Calculations on the etch step (*O)2Si(OH)2 + HF(g) + NH3(g) → (*O)SiF(OH)2 + *OH + NH3(g) (HF breaking the Si-O back bond, with NH3 as the proton's relay) on hydroxylated (0001) surface of α-quartz SiO2 with 9.7 geminal silanol groups nm⁻² (1.44 nm² slab cell) with r2SCAN+rVV10 (remark: not checked against measurements; a better way to the gas may need less) yield a desorption energy of the gaseous product of 0.66 eV. With RPBE//r2SCAN+rVV10, we obtain for the etch step *AuF + *F → AuF2(g) (the Au is an adatom, and takes F from the terrace) on Au(111) with 7.7 F/nm² on the terrace (1.16 nm² slab cell) (remark: not checked against measurements; the open-shell product is less sure) a desorption energy of the gaseous product of 0.57 eV and a desorption energy of the gaseous product (from its lowest adsorbed form found) of 0.66 eV. With ωB97M-V//r2SCAN+rVV10 with a CCSD(T) cluster correction, we obtain for the reaction GeH4(g) + Cl* → GeH3* + HCl(g) (exchange with a surface group; the two bonds swap partners) at a surface Si atom on Cl-terminated Si(110) (in-plane supercell area 1.25 nm²) (remark: not checked against measurements; includes a rearrangement after desorption; includes the strain of a crowded layer) a desorption energy of the gaseous product of -2.36 eV. Calculations on the etch step *RuCl2 + *Cl → RuCl3(g) (the Ru is an adatom, and takes Cl from the terrace) on Ru(0001) with 6.0 Cl per nm² on its terrace (1.01 nm² cell) with rev-vdW-DF2//r2SCAN+rVV10 (remark: not checked against measurements; the open-shell product is less sure; the product is barely a minimum) yield a desorption energy of the gaseous product of 4.35 eV. With r2SCAN+rVV10, we obtain for the reaction O-H* + Hf(NEtMe)4 → O-Hf(NEtMe)3* + HNEtMe (first ligand exchange) on hydroxylated monoclinic HfO2(-111), with 2.3 terminal OH and 2.3 bridging OH per nm² (1.31 nm² cell) (remark: not checked against measurements; includes a rearrangement after desorption) a desorption energy of the gaseous product of -0.05 eV. With HSE06-D3(BJ)//r2SCAN+rVV10, we obtain for the etch step (*N)2(*NH)SiF + HF(g) + HF(g) → (*N)(*NH)SiF2 + *NH + HF(g) (HF breaking the Si-N back bond (to *N), with a second HF as the proton's relay) on β-Si3N4(0001) with 6.0 OH and 6.0 NH per nm² (1.50 nm² cell) (remark: not checked against measurements; a better way to the gas may need less; the surface is metastable, as it has a lower form) a desorption energy of the gaseous product of 0.22 eV. Calculations on the etch step *Ni + *OH + HBr(g) → *Ni-Br + H2O(g) (HBr turning OH into H2O; once the site has reacted with 1 HBr) on clean NiO(100) (1.38 nm² slab cell) with rev-vdW-DF2//r2SCAN+rVV10 (remark: not checked against measurements; includes a rearrangement after desorption; no Hubbard U) yield a desorption energy of the gaseous product of -0.36 eV. Calculations on the etch step (*Ge)GeF3 + HCl(g) → *GeH + GeClF3(g) (HCl breaking the last Ge-Ge back bond; once the site has reacted with 2 HF) on (2×1)-reconstructed Ge(100) surface with each dimer atom capped by a single H (A_cell = 1.28 nm²) with HSE06-D3(BJ)//r2SCAN+rVV10 (remark: not checked against measurements; a better way to the gas may need less; may include the relief of strain in an etched pit; other bonds change too) yield a desorption energy of the gaseous product of 0.45 eV. With r2SCAN+rVV10, we obtain for the etch step *MoI2 + *I → MoI3(g) (the Mo is an adatom, and takes I from the terrace) on Mo(110) with 3.6 I/nm² on the terrace (1.12 nm² slab cell) (remark: not checked against measurements; the open-shell product is less sure) a desorption energy of the gaseous product of 6.79 eV. With rev-vdW-DF2//r2SCAN+rVV10, we obtain for the etch step *TaCl3 + *Cl → TaCl4(g) (the Ta is an adatom, and takes Cl from the terrace) on Ta(110) with 4.9 Cl/nm² on the terrace (1.23 nm² slab cell) (remark: not checked against measurements; the open-shell product is less sure; the product is barely a minimum) a desorption energy of the gaseous product of 3.94 eV. With HSE06-D3(BJ)//r2SCAN+rVV10, we obtain for the etch step *AlF2 + *O + HF(g) + H2O(g) → *AlF2-F + *O-H + H2O(g) (HF splitting its H-F bond over AlF2 and O, with H2O as the proton's relay) on amorphous Al2O3 with 7.2 F per nm² (at a site with one Al that starts bonded to F at 1.65, F at 1.72, O at 1.79 and O at 1.82 Å, 1.11 nm² cell) (remark: not checked against measurements; a better way to the gas may need less; one patch of a glass that a learned potential made; one site of one small amorphous model; other bonds change too; the surface is metastable, as it has a lower form) a desorption energy of the gaseous product of 0.93 eV. Calculations on the etch step (*Ge)SiCl3 + *Ge-Cl → *Ge-*Ge + SiCl4(g), where the two that stay were already bonded before the step (SiCl4 leaving, with a neighbour's Cl; once the site has reacted with 2 HCl) on Cl-covered Si0.5Ge0.5(100) surface (2×1, 1 Cl on each dimer atom) (Si site, reactant r(Si-Cl) = 2.03, 2.03, 2.04 Å and r(Si-Ge) = 2.43 Å, rupture of the 2.43 Å bond, A_cell = 1.22 nm²) with rev-vdW-DF2//r2SCAN+rVV10 (remark: r2SCAN+rVV10 missed its lab check on desorption; a better way to the gas may need less; includes the strain of a crowded layer; may include the relief of strain in an etched pit; one random arrangement of the alloy) yield a desorption energy of the gaseous product of 0.53 eV.